Simulation summary

Q: What does r2SCAN+U give for monoclinic Sr3Ti2MoO9 in C2/m?
A: The average volume per atom is 12 Å3/atom.

Q: What does r²SCAN give for Pt2TiSi in Cmcm?
A: The average volume per atom is 15 Å3/atom.

Q: What does r²SCAN give for orthorhombic ZrFeAl4 in Pmma?
A: The average volume per atom is 16 Å3/atom.

Q: What does r²SCAN give for Y4CS in P2/m?
A: The average volume per atom is 25 Å3/atom.

Q: What does r2SCAN+rVV10 give for rhombohedral ordered Mg0.5Hg0.5Te in R3m?
A: The average volume per atom is 34 Å3/atom.

Task: estimate the r²SCAN result for Y2MnNi3Ge4 in P-4m2.
Answer: average volume per atom 16 Å3/atom

Q: What does r2SCAN+U give for triclinic CrVO3 in P1?
A: The average volume per atom is 10 Å3/atom.

Task: estimate the r²SCAN result for orthorhombic Ni5RhZn6 in Cmmm.
Answer: average volume per atom 12 Å3/atom

Q: What does r²SCAN give for tetragonal Ta4NbGe3 in I4/mcm?
A: The average volume per atom is 16 Å3/atom.

Task: estimate the r²SCAN result for orthorhombic Hf5Ti in Imm2.
Answer: average volume per atom 21 Å3/atom

Task: estimate the r²SCAN result for tetragonal YFeRuGe2 in I-4m2.
Answer: average volume per atom 17 Å3/atom

Task: estimate the r²SCAN result for rhombohedral Y2MoAl3 in R-3m.
Answer: average volume per atom 20 Å3/atom